Within PBEsol, AlGaSe5 [I-4] is found to have a modulus of rigidity (Hill average) of 23.77 GPa, a Young's modulus E in the Hill approximation of 54.76 GPa, a second-order elastic constant C11 of 58.17 GPa, a second-order elastic constant C12 of -6.41 GPa and a second-order elastic constant C13 of 13.61 GPa. hexagonal BaLaIn4 [P6/mmm, no. 191] was studied in MACE-MPA-0 (machine-learned potential), where its modulus of rigidity (Hill average) equals 17.65 GPa, its Young's modulus E in the Hill approximation equals 43.33 GPa, its second-order elastic constant C11 equals 67.68 GPa, its second-order elastic constant C12 equals 16.05 GPa, its second-order elastic constant C13 equals 19.82 GPa and its second-order elastic constant C33 equals 23.53 GPa.